Simulation summary

Within r2SCAN+rVV10, a surface Si atom (bonded to H and 2 Si, and to Cl of the adsorbate; 0.1 Å above the adsorbate-free surface's top heavy atom) beside adsorbed atomic Cl on Si(100)-(2×1) with the dangling bond of every dimer atom saturated by one H (surface coverage 0.85 nm⁻²) (remark: a bond of the surface opens) is found to have a bond length Si-H of 1.49 Å, a bond length Si-Si of 2.35 Å and a bond length Si-Cl (to the adsorbate) of 2.08 Å.